Simulation summary

Task: estimate the HSE06 with independent particles, at long wavelengths result for tetragonal MnSrPF [P4/nmm] (wavelength: 179).
Answer: zero-frequency refractive index n(0) from HSE06 bands in the IPA 2.47 and static-limit birefringence Δn(0) at the HSE06 independent-particle level 0.272